PBE+D3(BJ) predicts that a neutral Sb-on-Te antisite defect (site 2 of 5) in ordered Sb2S0.5Te2.5 in P1, triclinic (30-atom supercell, referenced to the pure elements) has a defect formation energy of 0.73 eV. PBE predicts that Y4P3N in Pm-3m, cubic has a ρ of 4.585 g cm⁻³, a mean nearest-neighbor separation of 2.756 Å, a unit-cell parameter a of 5.513 Å, an average distance d_avg from N to the 6 nearest atoms of 2.756 Å and an average distance d_avg from P to the 6 nearest atoms of 2.756 Å.